With r2SCAN+rVV10, we obtain for Pm-3m TbHg(100)/F-43m ZnSe(100) (remark: this method failed a lab check: work of separation) a work of interfacial separation of 2.64 J m⁻².
With r2SCAN with HSE06 band edges, we obtain for NbIr3 on GaN(10-10) (remark: this method failed its lab check) a Schottky barrier to the conduction band of 0.85 eV and a Schottky barrier to the valence band of 2.30 eV.
Calculations on an In0.125Al0.875As0.9375P0.0625/GaAs heterostructure, coherently strained to (001)-oriented GaAs with HSE06+SOC yield a conduction band offset ΔE_c (positive if lower in In0.125Al0.875As0.9375P0.0625) of -0.109 eV, a valence band offset ΔE_v (positive if lower in GaAs) of -0.468 eV, a computed E_g(In0.125Al0.875As0.9375P0.0625) of 1.881 eV and a computed E_g(GaAs) of 1.304 eV.
With r2SCAN+rVV10, we obtain for P6_3/mmc Hf(0001)/Pm-3m Pd3Sn(111) a work of interfacial separation of 4.04 J m⁻², a minimum atom–atom distance between film and substrate of 2.58 Å and a work function of Hf minus that of Pd3Sn of -0.21 eV.
With r2SCAN+rVV10, we obtain for I4/mcm TiSb2(101)/P3_121 BaZnO2(10-10) (remark: this method failed a lab check: work of separation) a work of interfacial separation of 1.50 J m⁻².
With r2SCAN+rVV10 with HSE06 band edges, we obtain for Fm-3m MnO(100) on Immm Na2PtO2(010) a valence band offset ΔE_v (positive if lower in Na2PtO2) of -0.05 eV and a conduction band offset ΔE_c (positive if lower in Na2PtO2) of -0.23 eV.
With r²SCAN, we obtain for NbPtSi on β-Ga2O3(100) a specific interfacial energy of 0.43 J m⁻².
With r2SCAN+rVV10, we obtain for R-3 CaSnF6(11-20)/I4_1/amd YPO4(110) a work of interfacial separation of 1.00 J m⁻², a minimum atom–atom distance between film and substrate of 2.02 Å and an interfacial dipole of -0.60 eV.
Calculations on monolayer GaSe on Cu(110) with r2SCAN+rVV10 with HSE06 band edges (remark: this method failed a lab check: a barrier's change between two contacts, against spectra) yield a Schottky barrier to the conduction band of 0.663 eV and a Schottky barrier to the valence band of 2.325 eV.
Calculations on I4/mcm Mo2B(211)/C2/m Nb6C5(11-1) with r2SCAN+rVV10 yield a work of interfacial separation of 4.35 J m⁻², a minimum atom–atom distance between film and substrate of 1.58 Å and a work function of Mo2B minus that of Nb6C5 of 0.36 eV.
With r2SCAN+rVV10, we obtain for Fm-3m Pd(100) on I4/mcm Ba3SiO5(001) a minimum atom–atom distance between film and substrate of 2.06 Å and an interfacial dipole of 3.83 eV.
With r2SCAN+rVV10 with HSE06 band edges, we obtain for Pnma Ca2Ge(100) on P2/c ZnWO4(010) a valence band offset ΔE_v (positive if lower in ZnWO4) of 3.95 eV and a conduction band offset ΔE_c (positive if lower in ZnWO4) of 0.29 eV.